Calculated properties

Compound & Space group & Functional & Shear elastic modulus [GPa] & Young's modulus [GPa] \\
\hline
YBO$_3$ & Pnma & r2SCAN+rVV10 & 55 & 144 \\
CaMg2Au & Cmcm & r²SCAN & 24 & 60 \\
Li$_2$Y$_2$Zn$_{15}$ & R$\bar{3}$m & r²SCAN & 51 & 126 \\
CuCrP$_2$Se$_6$ & P2$_1$/c & r2SCAN+rVV10 & 18 & 46 \\
BaCr$_2$O$_4$ & Pmmn & r²SCAN & 50 & 134 \\
Y$_3$Co$_4$B$_4$N$_3$ & I4/mmm & r²SCAN & 115 & 293 \\
Th$_3$Si$_2$S & Immm & r²SCAN & 51 & 131 \\
Mn3Pt7 & Cmmm & r²SCAN & 88 & 232 \\
TiIr$_2$ & I4$_1$/amd & r²SCAN & 133 & 345 \\
NbP & I4$_1$md & PBEsol & 118 & 297 \\
Ga$_3$O$_3$N & Ima2 & r²SCAN & 99 & 258 \\
LaCuSi & P63/mmc & r²SCAN & 48 & 121 \\
Cs2MnCl4 & I4/mmm & r2SCAN+U+rVV10 & 8 & 22 \\
Na2HfSe3 & C2/m & r2SCAN+rVV10 & 29 & 71 \\
NdIr$_2$ & Fd$\bar{3}$m & r²SCAN & 81 & 215 \\
CuHg$_2$AlTe$_4$ & I$\bar{4}$ & r2SCAN+rVV10 & 19 & 51 \\